Computed values

Ru2SrO6 (P-31m), Ir_Ru, substituted fraction x = 1/6 by DFT-HSE06 -> calculated gap between filled and empty levels 1.823 eV, net spin moment of the cell 1 μB, largest spin moment on one atom 1.743 μB
AlGa7N5P3 (Pm), V_Ga[0] (site 1 of 7), calculated in a cell of 32 atoms by B3LYP (remark: doubtful: the moment doesn't fit the electron count, so bands are partly filled on this k-mesh) -> calculated gap between filled and empty levels 0.000 eV, net spin moment of the cell 0.750 μB, largest spin moment on one atom 0.392 μB